compound & system & theory & remark & result \\
\hline
gaseous Ru(cod)(CO)2⁻ & doublet, anion of: dicarbonyl(1,5-cyclooctadiene)ruthenium & ωB97X-D3(BJ) & - & length of the shortest bond between central Ru and ligand C 1.883 angstrom; largest Ru–C separation between centre and ligand 2.209 angstrom; C–Ru–C interatomic angle 98 deg; smallest C-Ru-cod angle 124 degrees; largest C-Ru-cod angle 133 degrees \\
gaseous RuCpH(CO)2⁻ & doublet, anion of: dicarbonyl(cyclopentadienyl)hydridoruthenium & ωB97X-D3(BJ) & the ion is at best metastable & length of the shortest bond between central Ru and ligand C 1.822 angstrom; largest Ru–C separation between centre and ligand 2.653 angstrom; ruthenium–hydrogen distance (centre to ligand) 1.583 angstrom; C–Ru–C interatomic angle 98 deg; min ∠(C–Ru–Cp) 124 deg; maximum C–Ru–Cp_cent angle 129 deg \\
gaseous Ru(EtCp)2⁺ & doublet, cation of: bis(ethylcyclopentadienyl)ruthenium & ωB97X-D3(BJ) & - & length of the shortest bond between central Ru and ligand C 2.170 angstrom; largest Ru–C separation between centre and ligand 2.268 angstrom; EtCp-Ru-EtCp angle 178 degrees \\
gaseous RuCpCl(CO)2⁺ & doublet, cation of: dicarbonylchloro(cyclopentadienyl)ruthenium & ωB97X-D3(BJ) & - & length of the shortest bond between central Ru and ligand C 1.952 angstrom; largest Ru–C separation between centre and ligand 2.243 angstrom; distance between Ru and Cl 2.247 angstrom; C–Ru–C interatomic angle 87 deg; minimum C-Ru-Cl angle 92 deg; maximum bond angle θ(C-Ru-Cl) 93 deg \\
gaseous Ru(C6H6)(chd) & name: (benzene)(1,3-cyclohexadiene)ruthenium & ωB97X-D3(BJ) & - & length of the shortest bond between central Ru and ligand C 2.115 angstrom; largest Ru–C separation between centre and ligand 2.222 angstrom; C6H6-Ru-chd angle 176 degrees \\
gaseous Ru(C6H6)(tmm) & tmm: trimethylenemethane & PBE0-D3(BJ) & - & d$_{min}$(Ru-C), centre to ligand 2.029 angstrom; longest Ru–C distance, centre to ligand 2.222 angstrom; IAO partial charge of the central Ru atom 0.64 e; net Bader charge on the Ru center 0.66 e \\
gaseous Ru(EtCp)Me & name: (ethylcyclopentadienyl)(methyl)ruthenium & ωB97X-D3(BJ) & - & length of the shortest bond between central Ru and ligand C 2.056 angstrom; largest Ru–C separation between centre and ligand 2.217 angstrom; C-Ru-EtCp angle 141 degrees \\
gaseous Ru(CO)3(NMe3)⁺ & doublet, cation of: tricarbonyl(trimethylamine)ruthenium & ωB97X-D3(BJ) & - & length of the shortest bond between central Ru and ligand C 1.923 angstrom; largest Ru–C separation between centre and ligand 1.990 angstrom; distance between Ru and N 2.189 angstrom; smallest ∠(C–Ru–C) 88 deg; maximum C-Ru-C angle 176 deg; minimum C-Ru-N angle 91 deg \\
gaseous Ru(EtCp)(CO)⁻ & triplet, anion of: carbonyl(ethylcyclopentadienyl)ruthenium & ωB97X-D3(BJ) & - & length of the shortest bond between central Ru and ligand C 1.816 angstrom; largest Ru–C separation between centre and ligand 2.330 angstrom; C-Ru-EtCp angle 136 degrees \\
gaseous Ru(allyl)Br(CO)3 & name: (allyl)bromotricarbonylruthenium & ωB97X-D3(BJ) & - & length of the shortest bond between central Ru and ligand C 1.883 angstrom; largest Ru–C separation between centre and ligand 2.227 angstrom; distance between Ru and Br 2.558 angstrom; minimum Br-Ru-C angle 83 deg; maximum bond angle θ(Br-Ru-C) 175 deg; Br-Ru-allyl angle 91 degrees \\
gaseous Ru(C2H4)(CO)3⁻ & doublet, anion of: tricarbonyl(ethylene)ruthenium & ωB97X-D3(BJ) & - & length of the shortest bond between central Ru and ligand C 1.863 angstrom; largest Ru–C separation between centre and ligand 2.160 angstrom; smallest ∠(C–Ru–C) 98 deg; maximum C-Ru-C angle 107 deg; smallest C-Ru-C2H4 angle 101 degrees; largest C-Ru-C2H4 angle 123 degrees \\